We ran vdW-DF-cx on a freestanding sheet of Sc₂Te₃ (scandium sesquitelluride) in R3̄m (1L nanosheet) and found that its calculated Eg (direct) is 1.033 eV.